At the binary-encounter-Bethe (BEB) theory on G0W0 levels//ωB97X-D3(BJ) level, gaseous ZrOI2 (name: diiodooxozirconium) (remark: not checked against measurements) shows a k_ion (Maxwellian electrons, kBT = 2 eV) of 7.5e-16 m³/s, a k_ion (Maxwellian electrons, kBT = 3 eV) of 5.7e-15 m³/s, a k_ion (Maxwellian electrons, kBT = 5 eV) of 3.3e-14 m³/s and a k_ion (Maxwellian electrons, kBT = 10 eV) of 1.5e-13 m³/s.

According to binary-encounter-Bethe (BEB) theory on G0W0 levels//ωB97X-D3(BJ), gaseous SrI2 (name: strontium diiodide) (remark: not checked against measurements) has a k_ion (Maxwellian electrons, kBT = 2 eV) of 1.4e-15 m³/s, a k_ion (Maxwellian electrons, kBT = 3 eV) of 9.1e-15 m³/s, a k_ion (Maxwellian electrons, kBT = 5 eV) of 4.4e-14 m³/s and a k_ion (Maxwellian electrons, kBT = 10 eV) of 1.7e-13 m³/s.

At the binary-encounter-Bethe (BEB) theory on Hartree-Fock orbitals with an ωB97M-V threshold level, gaseous TeMe(NEt2) (name: (diethylamido)(methyl)tellurium) (remark: not checked against measurements) shows a k_ion (Maxwellian electrons, kBT = 2 eV) of 1.1e-15 m³/s, a k_ion (Maxwellian electrons, kBT = 3 eV) of 6.6e-15 m³/s, a k_ion (Maxwellian electrons, kBT = 5 eV) of 3.5e-14 m³/s and a k_ion (Maxwellian electrons, kBT = 10 eV) of 1.6e-13 m³/s.

According to binary-encounter-Bethe (BEB) theory on G0W0 levels//ωB97X-D3(BJ), gaseous HSCH2CH2SH (name: 1,2-ethanedithiol) (remark: not checked against measurements) has a k_ion (Maxwellian electrons, kBT = 2 eV) of 5e-16 m³/s, a k_ion (Maxwellian electrons, kBT = 3 eV) of 3.7e-15 m³/s, a k_ion (Maxwellian electrons, kBT = 5 eV) of 2.2e-14 m³/s and a k_ion (Maxwellian electrons, kBT = 10 eV) of 1.1e-13 m³/s.

At the binary-encounter-Bethe (BEB) theory on G0W0 levels//ωB97X-D3(BJ) level, gaseous Ni(C2H4)(CO) (name: carbonyl(ethylene)nickel) (remark: not checked against measurements) shows a k_ion (Maxwellian electrons, kBT = 2 eV) of 7.5e-16 m³/s, a k_ion (Maxwellian electrons, kBT = 3 eV) of 4.2e-15 m³/s, a k_ion (Maxwellian electrons, kBT = 5 eV) of 2.1e-14 m³/s and a k_ion (Maxwellian electrons, kBT = 10 eV) of 9.4e-14 m³/s.

According to binary-encounter-Bethe (BEB) theory on G0W0 levels//ωB97X-D3(BJ), gaseous ZnMe2(NMe3) (name: dimethyl(trimethylamine)zinc) (remark: not checked against measurements) has a k_ion (Maxwellian electrons, kBT = 2 eV) of 5.8e-16 m³/s, a k_ion (Maxwellian electrons, kBT = 3 eV) of 4.3e-15 m³/s, a k_ion (Maxwellian electrons, kBT = 5 eV) of 2.7e-14 m³/s and a k_ion (Maxwellian electrons, kBT = 10 eV) of 1.4e-13 m³/s.

At the binary-encounter-Bethe (BEB) theory on G0W0 levels//ωB97X-D3(BJ) level, gaseous CH3OO (name: methylperoxyl radical) (remark: not checked against measurements) shows a k_ion (Maxwellian electrons, kBT = 2 eV) of 6.3e-17 m³/s, a k_ion (Maxwellian electrons, kBT = 3 eV) of 6.4e-16 m³/s, a k_ion (Maxwellian electrons, kBT = 5 eV) of 5.2e-15 m³/s and a k_ion (Maxwellian electrons, kBT = 10 eV) of 3.3e-14 m³/s.

According to binary-encounter-Bethe (BEB) theory on G0W0 levels//ωB97X-D3(BJ), gaseous BCl2(AsH3) (name: (arsine)dichloroboron) (remark: not checked against measurements) has a k_ion (Maxwellian electrons, kBT = 2 eV) of 9.5e-16 m³/s, a k_ion (Maxwellian electrons, kBT = 3 eV) of 5.2e-15 m³/s, a k_ion (Maxwellian electrons, kBT = 5 eV) of 2.7e-14 m³/s and a k_ion (Maxwellian electrons, kBT = 10 eV) of 1.2e-13 m³/s.

According to binary-encounter-Bethe (BEB) theory on G0W0 levels//ωB97X-D3(BJ), gaseous Al(OH2) (name: aquaaluminium) (remark: not checked against measurements; a structure keeps a stray imaginary mode) has a k_ion (Maxwellian electrons, kBT = 2 eV) of 4.2e-15 m³/s, a k_ion (Maxwellian electrons, kBT = 3 eV) of 1.4e-14 m³/s, a k_ion (Maxwellian electrons, kBT = 5 eV) of 4e-14 m³/s and a k_ion (Maxwellian electrons, kBT = 10 eV) of 1.1e-13 m³/s.

According to binary-encounter-Bethe (BEB) theory on G0W0 levels//ωB97X-D3(BJ), gaseous Nb(OMe)3 (name: trimethoxoniobium) (remark: not checked against measurements) has a k_ion (Maxwellian electrons, kBT = 2 eV) of 2.6e-15 m³/s, a k_ion (Maxwellian electrons, kBT = 3 eV) of 1.1e-14 m³/s, a k_ion (Maxwellian electrons, kBT = 5 eV) of 4.3e-14 m³/s and a k_ion (Maxwellian electrons, kBT = 10 eV) of 1.7e-13 m³/s.

According to binary-encounter-Bethe (BEB) theory on Hartree-Fock orbitals with an ωB97M-V threshold, gaseous NiMe2(tmeda) (name: dimethyl(tetramethylethylenediamine)nickel) (remark: not checked against measurements) has a k_ion (Maxwellian electrons, kBT = 2 eV) of 1.4e-15 m³/s, a k_ion (Maxwellian electrons, kBT = 3 eV) of 7.5e-15 m³/s, a k_ion (Maxwellian electrons, kBT = 5 eV) of 3.9e-14 m³/s and a k_ion (Maxwellian electrons, kBT = 10 eV) of 1.9e-13 m³/s.

According to binary-encounter-Bethe (BEB) theory on G0W0 levels//ωB97X-D3(BJ), gaseous MoO2(OEt) (name: ethoxodioxomolybdenum) (remark: not checked against measurements) has a k_ion (Maxwellian electrons, kBT = 2 eV) of 2.6e-16 m³/s, a k_ion (Maxwellian electrons, kBT = 3 eV) of 2.3e-15 m³/s, a k_ion (Maxwellian electrons, kBT = 5 eV) of 1.7e-14 m³/s and a k_ion (Maxwellian electrons, kBT = 10 eV) of 9.4e-14 m³/s.